Ti4RuPd [#123]
functional: PET-OMat-S (machine-learned potential)
elastic tensor component C44: 73.35 GPa
polycrystalline Poisson's ratio ν (Hill average): 0.307
isotropic aggregate VP: 5.744 km s⁻¹
polycrystalline transverse sound velocity: 3.031 km s⁻¹
elastic Debye temperature θD: 403.1 K

MnP-type WP [#62], +2% biaxial strain parallel to (010), zero out-of-plane strain
functional: GGA-PBEsol
frequency of the lowest Γ-point optical mode (negative values denote imaginary frequencies): 113.2 cm⁻¹

SnCdS2 [C2]
functional: GGA-PBEsol
directionally averaged hole effective mass (harmonic mean): 0.384 m₀
Hill shear modulus: 13.30 GPa
Hill Young's modulus EH: 34.88 GPa
polycrystalline Poisson's ratio ν (Hill average): 0.311
isotropic aggregate VP: 3.060 km s⁻¹

Rb2AuH5 [#107], (001)-plane biaxial strain: +3.6%
functional: HSE06
εzz (z normal to the (001) plane): -2.844 %

V3WSi2 [#42]
functional: HSE06
B0: 235 GPa

CsRbCdZrO4 [#82]
functional: HSE06
remark: doubtful: it includes the strain energy of another functional's geometry
E_mix (ref. Rb2CdZrO4 and Cs2CdZrO4, both I-4): 9.593 meV per atom

Ba2Au3Ge [Pmm2]
functional: PET-MAD-S 1.6 (machine-learned potential)
E_form: -0.78 eV per atom

YSH [#187], +1.6% biaxial strain parallel to (11-20), zero out-of-plane strain
functional: mBJ
calculated band-gap energy: 2.79 eV